Calculated properties

Formula & Symmetry & Functional & Result \\
\hline
Cu$_3$KP$_3$O$_8$F$_6$ & C2/c & DFT-r2SCAN & electron DOS effective mass 13 m0; CB effective density of states at 300 K 1.2e+21 cm⁻³; energy offset of the next same-spin conduction band 0.00 eV; E$_{CBM}$(opposite spin) − E$_{CBM}$ 3.10 eV; effective mass of holes 8.1 m0; hole DOS mass m$_{dh}$ 9.6 m0 \\
MgLi$_4$TeO$_6$ & C2 & DFT-r2SCAN & effective electron mass at 10° to the [101] direction 0.58 m0; electron effective mass m$_e$* along the b direction 0.66 m0; effective electron mass at 10° to the [10−1] direction 0.86 m0 \\
AlTi$_3$C & Cmcm & DFT-r2SCAN & Ti 3d PDOS per atom integrated over occupied states 2.8; occupied Ti 3d band centre relative to E$_F$ -1.80 eV; Al 3p PDOS per atom integrated over occupied states 2.6; occupied Al 3p band centre relative to E$_F$ -2.18 eV; C 2p PDOS per atom integrated over occupied states 3.4; occupied C 2p band centre relative to E$_F$ -3.43 eV \\
Mn$_4$GeS$_8$ & R-3m & DFT-r2SCAN & enthalpy of formation -0.72 eV atom⁻¹ \\